r²SCAN+rVV10 gives RbBaHgBi (F4̄3m, #216) an energy separation between the two highest valence bands of 0.40 eV.
r²SCAN predicts that K₂S₃O₆ (Pnma, #62) has an energy separation between the two highest valence bands of 0.00 eV.
r²SCAN+rVV10 gives CaPmCuSe3 (P21/m) an energy separation between the two highest valence bands of 0.18 eV.
r²SCAN+rVV10 gives C₆H₂₀Cl₄N₄ (C2/m, #12) an energy separation between the two highest valence bands of 0.01 eV.
r²SCAN predicts that LaSb₅O₁₂ (R3̄m, #166) has an energy separation between the two highest valence bands of 0.06 eV.
r²SCAN+rVV10 gives RbCaInBr₆ (P3̄1c, #163) an energy separation between the two highest valence bands of 0.00 eV.
r²SCAN+rVV10 gives C₆H₁₆N₂O₆ (P2₁, #4) an energy separation between the two highest valence bands of 0.00 eV.
r²SCAN predicts that K₂TiOS₂ (C2/c, #15) has an energy separation between the two highest valence bands of 0.44 eV.
r²SCAN+rVV10 predicts that C12H8P8 (P-1) has an energy separation between the two highest valence bands of 0.00 eV.
r²SCAN+rVV10 gives K₂PbSnCl₆ (R3, #146) an energy separation between the two highest valence bands of 1.25 eV.
r²SCAN predicts that Tl₆Ge₂O₇ (P3̄, #147) has an energy separation between the two highest valence bands of 0.43 eV.
r²SCAN predicts that Li₃Tb₂YS₆ (C2/m, #12) has an energy separation between the two highest valence bands of 0.08 eV.
r²SCAN gives stannite CuZn₂InS₄ an energy separation between the two highest valence bands of 0.00 eV.
r²SCAN+rVV10 predicts that BiScS₂ (P1, #1) has an energy separation between the two highest valence bands of 0.92 eV.
r²SCAN+rVV10 gives C₁₄H₁₃IN₂PdS (P1̄, #2) an energy separation between the two highest valence bands of 0.09 eV.
r²SCAN gives SrTiTeO6 (P-31c) an energy separation between the two highest valence bands of 0.00 eV.
r²SCAN+rVV10 predicts that Na3HgAs (P21/m) has an energy separation between the two highest valence bands of 0.16 eV.
r²SCAN predicts that TlScCr₂O₈ (P3̄m1, #164) has an energy separation between the two highest valence bands of 0.08 eV.
r²SCAN+rVV10 predicts that RbYGeS3 (P21/m) has an energy separation between the two highest valence bands of 0.69 eV.
r²SCAN predicts that Dy₃GaS₆ (Cmc2₁, #36) has an energy separation between the two highest valence bands of 0.02 eV.
r²SCAN+rVV10 gives In₂Ga₃As₃S₃ (Pmm2, #25) an energy separation between the two highest valence bands of 0.02 eV.
r²SCAN predicts that Rb3Ta3O6(BO3)2 (P-62m) has an energy separation between the two highest valence bands of 0.00 eV.
r²SCAN+rVV10 gives Rb2Pb2USe6 (C2/m) an energy separation between the two highest valence bands of 0.34 eV.
r²SCAN+rVV10 predicts that RbCeS₂Cl (P2₁/m, #11) has an energy separation between the two highest valence bands of 0.09 eV.
r²SCAN+rVV10 gives FrNa₅P₂ (Immm, #71) an energy separation between the two highest valence bands of 0.00 eV.
r²SCAN+rVV10 predicts that YGaSe₂ (R3̄m, #166) has an energy separation between the two highest valence bands of 1.79 eV.
r²SCAN predicts that double perovskite Ca₂GaTaO₆ has an energy separation between the two highest valence bands of 0.00 eV.
r²SCAN predicts that SrHgCd₂F₈ (Pmmm, #47) has an energy separation between the two highest valence bands of 0.00 eV.
r²SCAN+rVV10 gives Cs₂PbI₄ (C2/m, #12) an energy separation between the two highest valence bands of 0.17 eV.
r²SCAN predicts that Rb₃KTl₂F₆ (C2/m, #12) has an energy separation between the two highest valence bands of 0.36 eV.
r²SCAN+rVV10 predicts that C₁₆H₂₀INO₂ (P1̄, #2) has an energy separation between the two highest valence bands of 0.31 eV.
r²SCAN+rVV10 predicts that Sn₂(BF₄)F₃ (Pnma, #62) has an energy separation between the two highest valence bands of 0.00 eV.